When YHfB4 [#191] is calculated with HSE12 (remark: without LO-TO splitting), the highest zone-center phonon frequency is 796 cm-1. We ran r²SCAN+SOC on PtPdCuSn [#119] and found that its density of states within about 0.2 eV of the Fermi level is 0.329 states/eV per atom and its mean Fermi velocity is 8.052 10⁵ m/s. We ran PBEsol on Al2PSb [#26] and found that its lowest optical phonon at the zone centre (negative if imaginary) is 50.26 cm⁻¹, its mean lattice thermal conductivity at 300 K is 24.16 W/(m K) and its mean lattice thermal conductivity at 300 K with a single isotope of each element is 24.46 W/(m K). When IrNi2Ge4 [#166] is calculated with vdW-DF2, the density of states within about 0.2 eV of the Fermi level is 0.348 states/eV per atom. We ran r2SCAN on Co2Al2Si [P-3m1] (-1% uniaxial strain along [0001]) and found that its density of states within about 0.2 eV of the Fermi level is 0.587 states/eV per atom, its energy relative to the unstrained cell is 1.199 meV/atom and its uniaxial stress, positive in tension is -3.009 GPa. We ran PET-MAD-S 1.6 (machine-learned potential) on Ga3AlN4 [#121] (under biaxial strain of +2.4% in the (001) plane) and found that its energy relative to the unstrained cell is 10.47 meV/atom and its mean in-plane stress, positive in tension is 6.121 GPa. When B4NAs3 [#38] is calculated with HSE06, the calculated band gap is 0.34 eV. We ran PBEsol on Ni6InSb [#187] and found that its density of states within about 0.2 eV of the Fermi level is 0.691 states/eV per atom. When ZrPtSi2 [R-3m] is calculated with HSE06, the density of states within about 0.2 eV of the Fermi level is 0.144 states/eV per atom, the shear modulus (Hill average) is 63.92 GPa, the Young's modulus (Hill average) is 169.7 GPa, the elastic constant C11 is 302.6 GPa, the elastic constant C12 is 153.0 GPa and the elastic constant C13 is 116.0 GPa. We ran AM05 on Y3InN [Pm-3m] (+2.25% biaxial strain in the (001) plane, other dimensions held) and found that its density of states within about 0.2 eV of the Fermi level is 0.407 states/eV per atom, its energy relative to the unstrained cell is 14.90 meV/atom and its mean in-plane stress, positive in tension is 4.558 GPa. We ran MACE-MPA-0+D3(BJ) (machine-learned potential) on In3GaSe4 [#160] and found that its formation energy is -0.51 eV/atom. We ran r2SCAN on Hf6Ag5Au [#35] and found that its density is 12.96 g/cm³, its mean distance to the nearest neighbour is 2.860 Å, its lattice constant a is 4.853 Å, its lattice constant b is 14.56 Å, its lattice constant c is 6.554 Å and its mean distance from the Au site to its 14 nearest neighbours is 3.095 Å. We ran TM on MgZr3Pt2PdAl2 [#38] (remark: doubtful: it includes the strain energy of another functional's geometry) and found that its formation energy is -0.81 eV/atom. We ran WC on CdInPSe [#160] (remark: doubtful: it includes the strain energy of another functional's geometry) and found that its formation energy is -0.37 eV/atom. We ran PBEsol on rock-salt LaO [#225] (under biaxial strain of -3% in the (001) plane) and found that its volume is 15.8 Å³/atom. We ran PBEsol on Sn2Ge4SeTe5 [#156] and found that its lattice constant a is 4.210 Å, its lattice constant c is 21.13 Å, its density is 6.375 g/cm³ and its mean distance to the nearest neighbour is 2.879 Å.